Calculated properties

Task: estimate the r²SCAN result for Ni2Pt3Ag (#164).
Answer: σ_abs/V for a small spherical nanoparticle in water at λ = 400–700 nm 17 μm²/μm³ and σ_abs/V for a small spherical nanoparticle in water at λ = 700–1350 nm 3.2 μm²/μm³

Task: estimate the r²SCAN result for ZrTi5N4 (#12).
Answer: σ_abs/V for a small spherical nanoparticle in water at λ = 400–700 nm 18 μm²/μm³ and σ_abs/V for a small spherical nanoparticle in water at λ = 700–1350 nm 4.8 μm²/μm³

Q: What does r²SCAN give for ScNbRu2 (#123)?
A: The σ_abs/V for a small spherical nanoparticle in water at λ = 400–700 nm is 8.6 μm²/μm³ and the σ_abs/V for a small spherical nanoparticle in water at λ = 700–1350 nm is 4.1 μm²/μm³.

Task: estimate the r²SCAN result for ZrPt9Sb2 (#123).
Answer: σ_abs/V for a small spherical nanoparticle in water at λ = 400–700 nm 9.3 μm²/μm³ and σ_abs/V for a small spherical nanoparticle in water at λ = 700–1350 nm 3.2 μm²/μm³

Task: estimate the r²SCAN result for Nb4MoMn5 (#123).
Answer: σ_abs/V for a small spherical nanoparticle in water at λ = 400–700 nm 8.4 μm²/μm³ and σ_abs/V for a small spherical nanoparticle in water at λ = 700–1350 nm 3.4 μm²/μm³

Task: estimate the r²SCAN result for Ca2RhGa7 (#115).
Answer: σ_abs/V for a small spherical nanoparticle in water at λ = 400–700 nm 12 μm²/μm³ and σ_abs/V for a small spherical nanoparticle in water at λ = 700–1350 nm 5.8 μm²/μm³

Task: estimate the r²SCAN result for Nb3AsS3 (#176).
Answer: σ_abs/V for a small spherical nanoparticle in water at λ = 400–700 nm 15 μm²/μm³ and σ_abs/V for a small spherical nanoparticle in water at λ = 700–1350 nm 6.3 μm²/μm³

Q: What does r²SCAN give for Pt2MnAl (#123)?
A: The σ_abs/V for a small spherical nanoparticle in water at λ = 400–700 nm is 13 μm²/μm³ and the σ_abs/V for a small spherical nanoparticle in water at λ = 700–1350 nm is 3.7 μm²/μm³.

Task: estimate the r²SCAN result for CaAu2Ge (#63).
Answer: σ_abs/V for a small spherical nanoparticle in water at λ = 400–700 nm 13 μm²/μm³ and σ_abs/V for a small spherical nanoparticle in water at λ = 700–1350 nm 6.3 μm²/μm³

Q: What does r²SCAN+rVV10 give for La8As3NSe4 (#166)?
A: The σ_abs/V for a small spherical nanoparticle in water at λ = 400–700 nm is 8.1 μm²/μm³ and the σ_abs/V for a small spherical nanoparticle in water at λ = 700–1350 nm is 21 μm²/μm³.

Task: estimate the r²SCAN result for LaHfIr2Zn (I-4m2).
Answer: σ_abs/V for a small spherical nanoparticle in water at λ = 400–700 nm 13 μm²/μm³ and σ_abs/V for a small spherical nanoparticle in water at λ = 700–1350 nm 5.8 μm²/μm³

Task: estimate the r²SCAN result for MnCoPdGa (F-43m).
Answer: σ_abs/V for a small spherical nanoparticle in water at λ = 400–700 nm 16 μm²/μm³ and σ_abs/V for a small spherical nanoparticle in water at λ = 700–1350 nm 9.0 μm²/μm³

Task: estimate the r²SCAN result for RuAlSi (#2).
Answer: σ_abs/V for a small spherical nanoparticle in water at λ = 400–700 nm 5.4 μm²/μm³ and σ_abs/V for a small spherical nanoparticle in water at λ = 700–1350 nm 1.7 μm²/μm³

Task: estimate the r²SCAN result for PdPtCu3 (#12).
Answer: σ_abs/V for a small spherical nanoparticle in water at λ = 400–700 nm 18 μm²/μm³ and σ_abs/V for a small spherical nanoparticle in water at λ = 700–1350 nm 3.8 μm²/μm³

Task: estimate the r²SCAN result for ScNi2Sn (P63/mmc).
Answer: σ_abs/V for a small spherical nanoparticle in water at λ = 400–700 nm 17 μm²/μm³ and σ_abs/V for a small spherical nanoparticle in water at λ = 700–1350 nm 6.7 μm²/μm³

Task: estimate the r²SCAN result for MnRhIr2 (#123).
Answer: σ_abs/V for a small spherical nanoparticle in water at λ = 400–700 nm 8.4 μm²/μm³ and σ_abs/V for a small spherical nanoparticle in water at λ = 700–1350 nm 2.4 μm²/μm³

Task: estimate the r²SCAN result for MoRuZn (#107).
Answer: σ_abs/V for a small spherical nanoparticle in water at λ = 400–700 nm 8.3 μm²/μm³ and σ_abs/V for a small spherical nanoparticle in water at λ = 700–1350 nm 3.4 μm²/μm³

Q: What does r²SCAN give for Pt3Bi2 (#72)?
A: The σ_abs/V for a small spherical nanoparticle in water at λ = 400–700 nm is 15 μm²/μm³ and the σ_abs/V for a small spherical nanoparticle in water at λ = 700–1350 nm is 4.6 μm²/μm³.

Q: What does r²SCAN give for MgIr5Zn6 (#71)?
A: The σ_abs/V for a small spherical nanoparticle in water at λ = 400–700 nm is 18 μm²/μm³ and the σ_abs/V for a small spherical nanoparticle in water at λ = 700–1350 nm is 4.9 μm²/μm³.

Task: estimate the r²SCAN result for NiAuGa4 (P4/mmm).
Answer: σ_abs/V for a small spherical nanoparticle in water at λ = 400–700 nm 14 μm²/μm³ and σ_abs/V for a small spherical nanoparticle in water at λ = 700–1350 nm 3.8 μm²/μm³

Q: What does r²SCAN give for Y4In5Ga2 (#10)?
A: The σ_abs/V for a small spherical nanoparticle in water at λ = 400–700 nm is 14 μm²/μm³ and the σ_abs/V for a small spherical nanoparticle in water at λ = 700–1350 nm is 5.6 μm²/μm³.

Q: What does r²SCAN give for Li3PmBi2 (#164)?
A: The σ_abs/V for a small spherical nanoparticle in water at λ = 400–700 nm is 11 μm²/μm³ and the σ_abs/V for a small spherical nanoparticle in water at λ = 700–1350 nm is 2.5 μm²/μm³.

Task: estimate the r²SCAN result for Sr2CoAuN (#123).
Answer: σ_abs/V for a small spherical nanoparticle in water at λ = 400–700 nm 23 μm²/μm³ and σ_abs/V for a small spherical nanoparticle in water at λ = 700–1350 nm 12 μm²/μm³

Task: estimate the r²SCAN result for ZnAl4 (#166).
Answer: σ_abs/V for a small spherical nanoparticle in water at λ = 400–700 nm 3.2 μm²/μm³ and σ_abs/V for a small spherical nanoparticle in water at λ = 700–1350 nm 0.93 μm²/μm³